The (114) surface of TaNi3Pt4 [I4/mmm] (ending in TaNi3Pt4 over TaNi3Pt4) was studied in r2SCAN meta-GGA, where its azimuthally averaged tensile surface stress equals 2.9 N/m.
the (11-20) hexagonal LaO3H3 surface (terminated by 2 H, with O and O beneath) was studied in r2SCAN meta-GGA, where its azimuthally averaged tensile surface stress equals 0.5 N/m.
Within r2SCAN meta-GGA, the (10-10) hcp Gd surface [P63/mmc, No. 194] (Gd-terminated, with Gd beneath) is found to have an azimuthally averaged tensile surface stress of 0.3 N/m.
Within r2SCAN+rVV10, the (001) Ba2SiP2 surface [P21/c, No. 14] (Si-terminated, with Ba beneath) is found to have an azimuthally averaged tensile surface stress of 0.4 N/m.
Within r2SCAN meta-GGA, the (001) AuCuCaSi2 surface [I-4m2, No. 119] (terminated by half a layer of Ca, with Si beneath) is found to have an azimuthally averaged tensile surface stress of 0.3 N/m.
the (001) Ru2LaGe2 surface [I4/mmm, No. 139] (terminated by half a layer of La, with Ge beneath) was studied in r2SCAN meta-GGA, where its azimuthally averaged tensile surface stress equals 0.4 N/m.
the (110) Ga5W2 surface [P4/mbm, No. 127] (WGa2-terminated, with 2 Ga beneath) was studied in r2SCAN meta-GGA, where its azimuthally averaged tensile surface stress equals 2.3 N/m.